Computed values

1. Bi2CSc4 (I4/mmm, tetragonal): DFT-r2SCAN unit-cell parameter a 4.512 Å, cell length c 15.07 Å, D_calc 6.602 g/cm3, mean nearest-neighbor separation 2.484 Å, average nearest-neighbor distance around Bi (CN = 9) 3.166 Å
2. Mg2Zr2Ti (I4/mmm): PET-MAD-S 1.6 (machine-learned potential) K_0 62 GPa
3. Ba2Ge4IrPt3 (P-4m2, tetragonal), Cs_Ba defect, 1 in 8: DFT-r2SCAN ΔE_sub 2.82 eV
4. La5PSe4 (I4/mmm), (100) surface, 8.5 Å film: optB88-vdW (remark: doubtful: it includes the strain energy of another functional's geometry) surface energy 1.11 J m⁻²
5. TiMo (Pmmn), (010) surface, 4.4 Å film: DFT-PBEsol computed band-gap energy 0.00 eV
6. PtCu (Pmc21), (110) surface, 4.5 Å film: DFT-r2SCAN (remark: doubtful) average DOS within approximately ±0.2 eV of the Fermi level 0.715 states/eV per atom
7. AgMo5(110) surface (C2/m, monoclinic), 7.7 Å film: HISS computed band-gap energy 0.00 eV
8. Cl6HgInTl (P312, trigonal), In_i^{0} defect, 27-atom cell, from the pure elements: AM05 (remark: doubtful: it includes the strain energy of another functional's geometry) E_f 0.78 eV
9. C8NbSi4Zr3 (Pm, monoclinic), V_Si^{0} defect (site 4 of 4), 32-atom cell: DFT-r2SCAN (remark: doubtful: the average over energy may be far from the value at the Fermi level itself, and can even change the other way) average DOS within approximately ±0.4 eV of the Fermi level 0.181 states/eV per atom
10. BaRh2Ge2 (I4/mmm), (101) surface, 3.9 Å film: PBEsol+DMFT largest long-lived d-shell local moment in the paramagnetic state 0.042 μB, largest equal-time local magnetic moment of any d shell 1.119 μB, effective mass enhancement 1.048
11. CdSeTeZn (I2_12_12_1, orthorhombic), V_Te^{0} defect (site 1 of 2), 32-atom cell: r²SCAN+SOC computed largest eigenvalue gap in the neighborhood of the Fermi level 1.365 eV, computed highest occupied to lowest unoccupied eigenvalue gap 1.365 eV
12. AgAl4Pd3Y2 (P-4m2, tetragonal), V_Pd^{0} defect (4-fold site), 30-atom cell, from the pure elements: DFT-HSE06 (remark: doubtful: it includes the strain energy of another functional's geometry) E_f 2.60 eV
13. CoErIn5 (P4/mmm, tetragonal), Mn_Co defect, 1 in 4: DFT-PBEsol (remark: doubtful) average DOS within approximately ±0.4 eV of the Fermi level 1.116 states/eV per atom
14. Ag3NaS2 (Fd-3m, cubic), V_Ag^{0} defect, 24-atom cell, from the pure elements: rev-vdW-DF2 (remark: doubtful: it includes the strain energy of another functional's geometry) E_f 0.72 eV
15. Rh6NiAl5 (Cmmm), (010) surface, 18.8 Å film: DFT-PBEsol magnetization M 0.10 μB per atom
16. CoCu2O2Se2Sr2(100) surface (I4/mmm, tetragonal), 7.8 Å film: DFT-HSE06 (remark: doubtful) ionization energy 4.09 eV
17. BaMgPdZn (R3m, rhombohedral), Mg_Pd^{0} defect, 32-atom cell, from the pure elements: DFT-r2SCAN E_f 1.76 eV
18. ordered AgTe1.5S0.5(010) surface (Cc, monoclinic), 18.1 Å film: DFT-PBEsol mean nearest-neighbor separation 2.612 Å, film thickness measured between the outermost atomic centers 17.54 Å, minimum interatomic distance 2.433 Å
19. NiO4Ta(110) surface (I4_1md, tetragonal), 11.6 Å film: PBEsol+U magnetization M 0.17 μB per atom
20. Cl2IK (C2/c, monoclinic), V_I^{0} defect, 32-atom cell, from the pure elements: MACE-MPA-0+D3(BJ) (machine-learned potential) E_f 1.17 eV
21. Y8CTe3S3 (R-3m): r²SCAN+SOC average DOS within approximately ±0.4 eV of the Fermi level 0.421 states/eV per atom
22. CaGa2Mg5(100) surface (Immm, orthorhombic), 10.1 Å film: BEEF-vdW (remark: doubtful) average DOS within approximately ±0.2 eV of the Fermi level 0.427 states/eV per atom
23. Ti3InN (Pm-3m), Bi substituting for In, 1 in 8: TM (remark: doubtful: the moment doesn't fit the electron count, so bands are partly filled on this k-mesh) net spin magnetization integrated over the cell 4.15 μB, largest local spin magnetic moment μ_spin 0.353 μB
24. Cu2GaInSe2Te2(100) surface (C2, monoclinic), 14.7 Å film: DFT-r2SCAN E_vac − E_CBM 3.82 eV